Computed values

Task: estimate the MACE-MPA-0 (machine-learned potential) result for a neutral Cu(i) center in Si11C (space group P-4m2) (48-atom simulation cell, Si-rich chemical potentials).
Answer: formation enthalpy 1.28 eV